Simulation summary

Pt substituting for Rh in Ca2RhNiGe2 in P-4m2 (1 in 4) was studied in DFT (PBEsol), where its DOS near EF (about ±0.4 eV) equals 0.759 states/eV per atom. Within r²SCAN+rVV10, Ti substituting for Mn in L12 MnNi3 in Pm-3m (1 in 8) is found to have a DOS near EF (about ±0.4 eV) of 0.601 states/eV per atom, a spin polarization ratio near the Fermi energy of -25.48 %, a total spin magnetic moment of the cell of 38.99 Bohr magnetons and a largest local spin magnetic moment μ_spin of 3.656 Bohr magnetons. Mo13Ti3 in Amm2, No. 38 was studied in DFT (PBEsol), where its DOS near EF (about ±0.4 eV) equals 0.615 states/eV per atom. Within LAK, Ni2ZnAl2 in P4/mbm is found to have a DOS near EF (about ±0.4 eV) of 0.238 states/eV per atom. A neutral iridium antisite on the scandium site (next to 4 Ir, 4 Pd and 6 Sc) in IrPd3Sc4 in P4/mmm, No. 123 (32-atom cell) was studied in r²SCAN+SOC, where its DOS near EF (about ±0.4 eV) equals 0.609 states/eV per atom. Within LAK, a neutral missing aluminum atom (12-fold site) in Al2Fe in Fd-3m, No. 227 (24-atom cell) is found to have a DOS near EF (about ±0.4 eV) of 0.673 states/eV per atom. Within r²SCAN+SOC, an arsenic atom occupying a magnesium lattice site in AlB2-type B2Mg in P6/mmm, No. 191 (1 in 18) is found to have a DOS near EF (about ±0.4 eV) of 0.208 states/eV per atom. Within v2-sregTM, a neutral missing nitrogen atom (site 3 of 4) in N4V3W3 in P4mm, No. 99 (40-atom cell) is found to have a DOS near EF (about ±0.4 eV) of 0.507 states/eV per atom.